Within PBEsol, VTa2N3 (space group P63/mmc) (remark: without LO-TO splitting) is found to have a highest phonon wavenumber at q = 0 (without LO–TO splitting) of 575 1/cm.

Hf2BiNaO6 (space group Imm2) (+2% uniaxial strain along [001]) was studied in G0W0+BSE, where its lowest direct exciton binding energy equals 0.364 eV, its lowest bright exciton energy equals 4.493 eV and its real part of the complex refractive index at 589 nm with excitonic effects equals 2.349.